Computed values

HSE06 predicts that RbMg4Sb3 (space group P4/mmm) has a calculated minimum direct energy gap of 1.60 eV.
r2SCAN+rVV10 gives PbIn2S4 (space group Pnma) a calculated minimum direct energy gap of 2.08 eV.
r2SCAN+U gives Mo$_{2}$NiO$_{6}$ (space group Pnnm) a calculated minimum direct energy gap of 1.55 eV.
HSE06 predicts that Cl$_{6}$O$_{4}$F$_{8}$ (space group P$\bar{1}$) has a calculated minimum direct energy gap of 4.10 eV.
HSE06 predicts that Os$_{3}$As$_{2}$P$_{4}$ (space group Pmn2$_{1}$) has a calculated minimum direct energy gap of 1.74 eV and a calculated band gap with SOC of 1.29 eV.
HSE06 predicts that BaCaTi2O6 (space group Fm-3m, cubic) has a calculated minimum direct energy gap of 3.30 eV.
PBE predicts that SbSI (space group Pnma) has a calculated minimum direct energy gap of 1.78 eV. In experiments on it, the smallest direct gap is 1.88 eV (paraelectric, along c, 298 K, E parallel to c, absorption edge).
r2SCAN predicts that Li5Fe3S6 (space group Cm) has a calculated minimum direct energy gap of 0.89 eV.
HSE06 predicts that In$_{2}$BaTe$_{4}$ (space group Cccm) has a calculated minimum direct energy gap of 1.84 eV.
r2SCAN predicts that LaPtH5 (space group Pmc21) has a calculated minimum direct energy gap of 1.50 eV.
HSE06 gives TlNa$_{2}$As (space group Fm$\bar{3}$m) a calculated minimum direct energy gap of 0.44 eV.
HSE06 predicts that LiBH4 (space group Fdd2) has a calculated minimum direct energy gap of 7.92 eV and a theoretical density of 0.64 g/cc. When LiBH4 (orthorhombic, Pnma) is measured, the density is 0.66 g/cm³.